Compound	Symmetry	Case	lab value	Functional	Remark	Result
AlLa3O	Pm-3m	shear strain of +3.38% between the [110] and [001] directions	-	LDA+SOC	-	density of states within about 0.2 eV of the Fermi energy 0.644 states/eV per atom
half-Heusler PtSbSc	-	-	-	PBEsol	-	speed of sound (longitudinal, polycrystalline) 4.625 km s⁻¹; transverse wave speed cT in a polycrystalline solid 2.486 km s⁻¹; Debye temperature (elastic) 299.7 K
PdFeOTe	P4/nmm	-1.5% uniaxial strain along [110]	-	r2SCAN	doubtful: it relaxed to a cell whose proportions differ from the given one's by over 8%	volume 17.0 Å³/atom
MgMoN2	P63/mmc	+4.5% biaxial strain in the (10-10) plane	-	DD-r2SCANH	-	calculated smallest direct gap 2.066 eV
SrCaRh2Sn2	Imma	-	-	r2SCAN	-	density of states within about 0.4 eV of the Fermi energy 0.665 states/eV per atom; highest zone-center phonon frequency of the computed cell 197.4 1/cm; mixing energy relative to SrRhSn and CaRhSn in the P4/nmm structure 6.351 meV/atom
AlB2-type CaSi2	-	-	-	PBEsol	-	lowest ω_opt(Γ) (< 0 if imaginary) 47.77 1/cm
Se4Sn3Te2	P3m1	at 1 GPa	-	MS-PBEl	-	density of states within about 0.2 eV of the Fermi energy 0.193 states/eV per atom
Mg4S3Te	Cm	-	-	PBEsol	-	transverse wave speed cT in a polycrystalline solid 2.372 km s⁻¹; Debye temperature (elastic) 272.3 K
CoGe4Hf2TiV4	Amm2	at 15 GPa	-	r2SCAN	-	density of states within about 0.4 eV of the Fermi energy 0.634 states/eV per atom
AsBe2Bi2Ge2P	P1	-	-	HSE06	-	hole effective mass (harmonic mean over directions) 0.127 mₑ; mixing energy relative to Be2Ge2PAs3 and Be2Ge2PBi3 in the C2 structure 11.89 meV/atom
AlB2GaN4	Cm	-	-	TM	-	volume 8.3 Å³/atom
Ca4O3	P-43m	-	-	r2SCAN	-	calculated smallest direct gap 1.225 eV
O7P2Sr2	C2/m	shear strain of +2.25% between the [001] and [010] directions	unstrained O7P2Sr2 (α, Pnma): static permittivity 7.1 (ceramic, at microwave frequency)	r2SCAN+D4	-	ε(0) 8.2
GaPt	P6_3/mmc	in the PtSn lattice	-	WC	-	density of states within about 0.2 eV of the Fermi energy 0.333 states/eV per atom; avg. Fermi velocity vF 7.843 10⁵ m/s
PdScYZn	Amm2	-	-	PBEsol	-	volume 20.2 Å³/atom
3C-CSi	F-43m	under biaxial strain of +0.5% in the (111) plane	unstrained CSi (zincblende, F-43m): density 3.17 g/cm³ (300 K); unstrained CSi (β (cubic), F-43m): a = 4.349 Å	r2SCAN	-	a-axis lattice constant 4.368 Å; density 3.195 g/cc; ⟨dNN⟩ 1.887 Å; minimum distance from Si to its nearest neighbors 1.887 Å; longest Si bond length in the first coordination shell 1.893 Å; perpendicular strain ε⊥ along the (111) normal -0.086 %